DFT results

Crystal & Space group & Method & Electron effective mass m* [m_0] \\
\hline
Li3PSe4 & I-42m & LDA+U & 0.95 \\
orthorhombic ZrHf₂Ba₃O₉ & Cmmm, no. 65 & r2SCAN meta-GGA & 0.51 \\
monoclinic ordered SnS₀.₅Te₀.₂₅Se₀.₂₅ & Pm, no. 6 & r2SCAN+rVV10 & 0.32 \\
tetragonal hafnium germanate & I4₁/amd, no. 141 & mBEEF & 0.48 \\
orthorhombic AgCsO₂ & Pmmm, no. 47 & r2SCAN meta-GGA & 0.88 \\
tetragonal ordered AuBr₀.₅I₀.₅ & P4₂cm, no. 101 & rVV10 & 0.49 \\
tetragonal AlKF₂Cl₂ & P4/mmm, no. 123 & PBEsol+U & 0.42 \\
monoclinic ZrTe₂S₆ & C2/m, no. 12 & rVV10 & 0.42 \\